[r²SCAN] SrCa6Mg5 (No. 65): elastic modulus c11 = 45.9 GPa, elastic modulus c12 = 2.5 GPa, elastic modulus c13 = 21.5 GPa, elastic modulus c22 = 42.9 GPa, elastic modulus c23 = 21.0 GPa, elastic modulus c33 = 25.6 GPa
[r²SCAN] Sr3Pt2Si4 (No. 12): reflectance dip wavelength = 410 nm, reflectivity at the dip wavelength = 33 %
[r2SCAN+rVV10] Na2In2Se3S (No. 5): convex hull distance ΔE_hull = 49 meV/atom, energy of cohesion = 3.33 eV atom⁻¹, theoretical density = 3.98 g/cm³
[r²SCAN] La3Y4S8 (C2/m): L* value = 46, CIELAB red-green coordinate a* = 19, b* value = 20, C*ab = 28
[r2SCAN+U+rVV10] Mn3F8 (No. 9): me*[010] = 5.0 m_e, effective mass of electrons along the crystallographic a axis = 11 m_e
[r2SCAN+U] Sr3Fe2NbO9 (P-3m1): enthalpy of formation = -2.7 eV atom⁻¹
[HSE] Ca3Ta2O8 (No. 15): calculated min. direct gap = 5.90 eV, calculated Eg^SOC = 5.84 eV, calculated smallest same-k valence-to-conduction gap with SOC = 5.87 eV
[r2SCAN+rVV10 shifted to the HSE06 gap] Ba2YGaTe5 (No. 36): calculated absorption onset relative to the band gap = 0.15 eV, optical absorption edge at 10 μm⁻¹ (direct transitions only) = 2.74 eV, α_direct at λ = 589 nm = 4.8 per μm, ideal PCE at 0.5 μm absorber thickness (direct transitions only) = 27.5 %
[r²SCAN] SrMg3Au (No. 11): density of states at the Fermi level with spin-orbit coupling = 0.50 per eV per atom
[r²SCAN] MgFe2RuC (No. 123): Fe–C nearest-neighbor distance = 1.94 Å, Ru–C nearest-neighbor distance = 2.03 Å, Mg–Ru nearest-neighbor distance = 2.75 Å
[r²SCAN] Zr2CoRh (No. 31): Zr–Co nearest-neighbor distance = 2.56 Å, Zr–Rh nearest-neighbor distance = 2.61 Å
[r²SCAN] LaYNi2Si2 (No. 164): interband contribution to ε2 at 3 eV = 7.8, interband contribution to ε2 at 5 eV = 7.1
[r2SCAN+U] Ac2NiScO6 (No. 12): convex hull distance ΔE_hull = 36 meV/atom, theoretical density = 8.45 g/cm³, energy of formation including the spin-orbit interaction = -3.156 eV atom⁻¹
[r²SCAN] Sc5GeBi2 (No. 62): net spin moment μS from a spin-orbit calculation = 1.75 μB per formula unit
[r²SCAN] ScMg2Pt2 (No. 59): Fermi-level density of states = 0.44 per eV per atom
[r2SCAN+rVV10] Sn6SbSe3S2 (No. 12): average imaginary part of the interband relative permittivity (800–2500 nm) = 23
[HSE] K2CoP4O12 (Cc): calculated min. direct gap = 5.00 eV
[r²SCAN] Ir4AlB3 (No. 47): Fermi-level DOS projected onto Ir 5d orbitals (per eV per Ir atom) = 0.26, Fermi-level DOS projected onto Al 3p orbitals (per eV per Al atom) = 0.067, Fermi-level DOS projected onto B 2p orbitals (per eV per B atom) = 0.097
[r2SCAN+rVV10] K3Ho3PaS8 (No. 166): V/N = 27 A^3/atom
[r²SCAN] Na2Sc2Bi2O (I4/mmm): Fermi-level DOS projected onto Sc 3d orbitals (per eV per Sc atom) = 0.063, Fermi-level DOS projected onto Bi 6s orbitals (per eV per Bi atom) = 0.001, Fermi-level DOS projected onto Bi 6p orbitals (per eV per Bi atom) = 0.10, Fermi-level DOS projected onto O 2p orbitals (per eV per O atom) = 0.010
[r²SCAN] SrRuIrB2 (No. 119): elastic modulus c11 = 273 GPa, elastic modulus c12 = 77.8 GPa, elastic modulus c13 = 37.7 GPa, elastic modulus c33 = 134 GPa, elastic modulus c44 = 24.4 GPa, elastic modulus c66 = 138 GPa
[r2SCAN shifted to the HSE06 gap] CuO (P42/mmc): optical absorption edge at 1 μm⁻¹ (direct transitions only) = 3.09 eV, calculated absorption onset relative to the band gap = 0.38 eV, optical absorption edge at 10 μm⁻¹ (direct transitions only) = 3.09 eV, α_direct at λ = 589 nm = 0.00 per μm, ideal PCE at 0.5 μm absorber thickness (direct transitions only) = 3.1 %
[HSE] ZnMnF4 (No. 30): calculated min. direct gap = 4.61 eV
[r²SCAN] Sr2In3Ga4Al (No. 115): absorption cross section per unit volume of a small sphere in water from 400 to 700 nm = 11 μm²/μm³, absorption cross section per unit volume of a small sphere in water from 700 to 1350 nm = 4.5 μm²/μm³